DFT results

Within WC, cubic ScN (at the lattice parameters of HfN) is found to have an electronic DOS in a window of about ±0.2 eV centered on the Fermi energy of 0.026 states/eV per atom.
Zr$_2$NS (space group P4/mmm) was studied in optB86b-vdW, where its electronic DOS in a window of about ±0.2 eV centered on the Fermi energy equals 0.538 states/eV per atom and its mean Fermi velocity ⟨v$_F$⟩ equals 7.875 10⁵ m/s.
Within PBE, CoFeLi$_2$P$_2$ (space group P$\bar{4}$m2) (+1% equibiaxial strain in (001), other strain components zero) (remark: doubtful: the average over energy may be far from the value at the Fermi level itself, and can even change the other way) is found to have an electronic DOS in a window of about ±0.2 eV centered on the Fermi energy of 0.246 states/eV per atom.
Within r2SCAN, δ-TiN (+1.5% [110] uniaxial strain) is found to have an electronic DOS in a window of about ±0.2 eV centered on the Fermi energy of 0.400 states/eV per atom and a mean Fermi velocity ⟨v$_F$⟩ of 7.384 10⁵ m/s.